With r2SCAN+SOC, we obtain for YZn2Al in Amm2, orthorhombic a ΔH_f of -0.43 eV per atom.

With r2SCAN, we obtain for SrAu2O4 in I41/a a ΔH_f of -1.25 eV per atom.

Calculations on IrRu3 in Imm2 with SevenNet-0 (machine-learned potential) yield a ΔH_f of -0.03 eV per atom.

Calculations on SnSi2P3 in P1, triclinic with vdW-DF3-opt1 yield a ΔH_f of -0.06 eV per atom.

With MS0, we obtain for FeBiTe in P21/c a ΔH_f of -0.02 eV per atom.

Calculations on ScAlO3 in R3c, rhombohedral with HSE06 yield a ΔH_f of -3.44 eV per atom.

With rVV10, we obtain for Zr2SSe2Te in P3m1 a ΔH_f of -1.29 eV per atom.

With PET-OMAD-S (machine-learned potential), we obtain for GaAlAsSb in Pmc2_1, orthorhombic a ΔH_f of -0.22 eV per atom.

With r2SCAN, we obtain for Nd2Ir3Pt in R-3m a ΔH_f of -0.81 eV per atom.

Calculations on CsKSbH in P3m1, trigonal with MACE-MPA-0 (machine-learned potential) yield a ΔH_f of -0.31 eV per atom.

With HSE06, we obtain for Y6NbO12 in R-3 a ΔH_f of -3.43 eV per atom.

Calculations on Ag2S3 in Fdd2 with HSE06 (remark: doubtful: it includes the strain energy of another functional's geometry) yield a ΔH_f of 0.36 eV per atom.

With r2SCAN, we obtain for SrAgZnAl2 in Imm2, orthorhombic a ΔH_f of -0.26 eV per atom.

With r2SCAN, we obtain for W2TiSi2C5 in P3m1 a ΔH_f of 0.13 eV per atom.

Calculations on Rh3Pt3Au2Zn4 in I4/mmm with HSE06 yield a ΔH_f of -0.38 eV per atom.

Calculations on CaAg5 in F-43m with SCAN (remark: doubtful: it includes the strain energy of another functional's geometry) yield a ΔH_f of -0.17 eV per atom.